Computed values

Task: estimate the r²SCAN on r²SCAN+rVV10 geometries result for a free-standing (001) slab of tetragonal (P42/nmc) HfO2 with 6 cation layers (indexed with a = 3.6 Å, b = 3.6 Å, c = 5.2 Å, coverage of 2 HCl per 25 Å² on each surface) (remark: not checked against measurements; the bare film is only metastable).
Answer: E_ads per HCl on the clean slab (negative if exothermic) -1.279 eV

Q: What does LDA on r²SCAN+rVV10 geometries give for a free-standing (001) slab of tetragonal (P42/nmc) Hf0.5Zr0.5O2 with 6 cation layers (indices based on a 3.6 × 3.6 × 5.2 Å unit cell, alternating Hf/Zr layers, 2 extra O (peroxo) per 26 Å² on each side) (remark: not checked against measurements; the bare film is only metastable; it may have no barrier to the lower form; only metastable)?
A: The chemisorption energy per O from O2 as a peroxo species on the bare film (negative when favoured) is -0.085 eV.